GdCo₄B in P6/mmm by r²SCAN -> magnetization M 0.42 μ_B/atom [experiment: saturation moment per atom 0.542 μB (CeCo4B type, 4.2 K)]
Ca₂ScPt₇Si₃ in I4̄m2 by r²SCAN -> calcium 3d density of states at the Fermi energy per eV per calcium atom 0.17, scandium 3d density of states at the Fermi energy per eV per scandium atom 0.15, platinum 5d density of states at the Fermi energy per eV per platinum atom 0.13, silicon 3p density of states at the Fermi energy per eV per silicon atom 0.38
Y(HF)(BF₄)₂F in P2₁/m by r²SCAN -> calculated bandgap 8.69 eV
La2Au3Al4Sb in P-4m2 by r²SCAN -> occupation n_5d per La atom 2.3, lanthanum 5d band centre (filled states only, Fermi level at zero) -2.35 eV, occupation n_4f per La atom 0.2, lanthanum 4f band centre (filled states only, Fermi level at zero) -1.88 eV, occupation n_5d per Au atom 9.5, gold 5d band centre (filled states only, Fermi level at zero) -5.50 eV
MnTi₄Se₈ in C2/m by r²SCAN -> shear modulus of elasticity 33.3 GPa, Young's modulus of elasticity 80.4 GPa, Poisson ratio (ν) 0.21, ρ_calc 5.21 g/cm^3, bulk modulus B 43.8 GPa, universal anisotropy 0.63
Zr₂Ge in I4/mmm by r²SCAN -> absorption cross section per particle volume (C_abs/V) for a small sphere immersed in water, 400 to 700 nm 15 μm²/μm³, absorption cross section per particle volume (C_abs/V) for a small sphere immersed in water, 700 to 1350 nm 5.2 μm²/μm³
Zr2MoIn in P4/mmm by r²SCAN (remark: metallic, and in good metals electrons carry most of the heat) -> κe (Wiedemann–Franz, 300 K) 20 W/m·K, Pugh's ratio B/G 2.57, longitudinal speed of sound 4.83 km/s, sound velocity vT (shear mode) 2.44 km/s, Debye velocity 2.74 km/s, ΘD 298 K, theoretical minimum κL 0.72 W/m·K
Y5SbAs4 in I4/m by r²SCAN+rVV10 -> average volume per atom 25.5 Å^3/atom
Sc₂FeRh₅B₂ in P4/mbm by r²SCAN -> unscreened Drude plasma frequency ħω_p 2.62 eV, lowest unscreened intraband plasma energy over electric-field directions 1.89 eV, lowest bulk plasmon energy 21.09 eV, solar-weighted absorptance of an optically thick sample 45 %, light transmittance τv of a 10 nm layer 19 %, width of the hyperbolic region 0.00 eV
BiNi₂Te₂ in R3̄m by r²SCAN+rVV10 -> worst-axis resistivity scaling figure of merit ρ0 × λ 15.5 ×10⁻¹⁶ Ω m²
C10H13ClO2 in P21 by r²SCAN+rVV10 -> elastic constant C11 14.7 GPa, elastic constant C12 11.7 GPa, elastic constant C13 9.2 GPa, elastic constant C22 15.5 GPa, elastic constant C23 9.4 GPa, elastic constant C33 19.6 GPa
SbSeS₅ in P1 by r²SCAN+rVV10 -> dE_g/dP -250 meV/GPa, calculated volumetric deformation potential of the energy gap 2.20 eV, calculated logarithmic volume derivative of the minimum direct bandgap 1.95 eV, bulk modulus B 8.8 GPa
V6GaSi in Pm-3 by r²SCAN -> magnetization M 0.29 μ_B/atom
Tutton salt Tl₂Ni(SeO₄)₂·6H₂O by HSE06 -> largest unsigned sphere-projected magnetic moment among nickel sites 1.74 Bohr magnetons
PuSbO₄(OH)₂ in P1̄ by r²SCAN -> convex hull distance ΔE_hull 50 meV atom⁻¹, atomisation energy per atom 4.60 eV per atom, ρ_calc 6.95 g/cm^3, formation enthalpy with spin-orbit coupling -1.873 eV per atom
BaLaAlTe₄ in P2₁/m by r²SCAN + SOC -> valence-band spin-splitting energy 0.00 meV, valence-band spin-splitting constant 0.00 eV Å, conduction band spin-splitting energy 0.00 meV, SOC-induced spin-splitting parameter α (conduction band) 0.00 eV Å
MnPt₅Sb in P4/mmm by r²SCAN -> manganese 3d density of states at the Fermi energy per eV per manganese atom 0.19, platinum 5d density of states at the Fermi energy per eV per platinum atom 0.39, antimony 5s density of states at the Fermi energy per eV per antimony atom 0.046, antimony 5p density of states at the Fermi energy per eV per antimony atom 0.28
Nb3ICl7 in P3m1 by r²SCAN+rVV10 -> shear modulus of elasticity 14.0 GPa, Young's modulus of elasticity 35.2 GPa, Poisson ratio (ν) 0.26, ρ_calc 3.94 g/cm^3, bulk modulus B 16.8 GPa, universal anisotropy 12
MnPd₆Au₃ in Pbam by r²SCAN -> average Bader charge of Mn 0.96 e, average Bader charge of Pd -0.06 e, average Bader charge of Au -0.21 e
CaMn₂C₂ in I4/mmm by r²SCAN -> average volume per atom 12.4 Å^3/atom
La₂NiAgZn in P2₁/m by r²SCAN -> width of the hyperbolic region 0.00 eV, average interband ε₂ between 800 and 2500 nm 43
PdCrSbO₆ in P4₂nm by r²SCAN+U -> unsigned on-site spin magnetic moment (Cr, w/ SOC) 2.38 Bohr magnetons
Mg2Pt5B in I4mm by r²SCAN -> interband contribution to ε2 at 3 eV 12, interband contribution to ε2 at 5 eV 5.7
ZrV₄Mn₅ in P4/mmm by r²SCAN -> absorption cross section per particle volume (C_abs/V) for a small sphere immersed in water, 400 to 700 nm 11 μm²/μm³, absorption cross section per particle volume (C_abs/V) for a small sphere immersed in water, 700 to 1350 nm 5.8 μm²/μm³